## Ba1 Br6 Si1 (space group Fm-3m)
PBEsol results
computed smallest direct gap: 1.500 eV

## ordered Ba0.75Ca0.25S (space group P4/mmm), with the lattice vectors of Ba3CaSe4
HSE06 results
computed smallest direct gap: 3.242 eV
shear modulus (Hill average): 21.29 GPa
Young's modulus (Hill average): 50.53 GPa
elastic constant C11: 56.64 GPa
elastic constant C12: 13.11 GPa
elastic constant C13: 13.07 GPa

## ordered Cd0.5Zn0.5Te (space group P-4m2), uniaxially strained by +2% along [110]
HSE06 results
computed smallest direct gap: 1.688 eV
median energy of the optical transitions: 5.239 eV
energy relative to the unstrained cell: 1.246 meV/atom
uniaxial stress, positive in tension: 0.690 GPa

## B1 LaN, 3 GPa
revPBE0 results
computed smallest direct gap: 1.414 eV

## O4 Pb1 Pt1 (space group P2/m)
HSE06 results
remark: doubtful
computed smallest direct gap: 1.707 eV

## ordered In0.4Ga0.6P0.8Sb0.2 (space group R3m)
SOGGA11-X results
computed smallest direct gap: 1.928 eV

## Br3 Rb1 Yb1 (space group Pm-3m)
DD-PBE0 results
remark: 4f levels left out
computed smallest direct gap: 6.872 eV

## Cu2 Se3 Si1 (space group Cc)
r2SCAN-L results
computed smallest direct gap: 0.525 eV